According to r2SCAN+rVV10, polar orthorhombic (Pca21) Hf0.5Zr0.5O2 with Ce on 6.25% of the cation sites ((111) film at +3% biaxial strain, one quasi-random Hf15Zr15Ce2O64 cell) has an average Bader charge per Ce atom of 2.42 e, an average Bader charge per Hf atom of 2.74 e, an average Bader charge per Zr atom of 2.69 e and an average Bader charge per O atom of -1.35 e. At the r2SCAN+rVV10 level, antipolar orthorhombic (Pbca) HfO2 with Ce on 6.25% of the cation sites (clamped to the polar phase's (111) plane at +2% biaxial strain, in its own lowest orientation, one quasi-random Hf30Ce2O64 cell) shows an average Bader charge per Ce atom of 2.42 e, an average Bader charge per Hf atom of 2.73 e and an average Bader charge per O atom of -1.36 e.